The (111) surface of Al (Fm-3m) (16.2 Å film) was studied in DFT (LDA), where its surface formation energy equals 0.98 J m-2. As measured, Al (Fm-3m) has a mean surface energy of 1.14 J/m² (in ultra high vacuum or helium).

Within DFT-PBE, the GeSb2Te4(10-11) surface (R-3m, #166) (3.7 Å thick layer) is found to have a surface formation energy of 0.32 J m-2.